DFT results

melilite-type Ba2ZnGe2OS6 by r2SCAN → ρ_calc 3.82 g/cm³, energy above the convex hull of competing phases -19 meV atom⁻¹, cohesive energy per atom 4.29 eV per atom; vs experiment: density = 3.74 g/cm³ (tetragonal, directly measured density)
Ga2Al8As5P5 [P1] by HSE06 → formation energy -0.63 eV per atom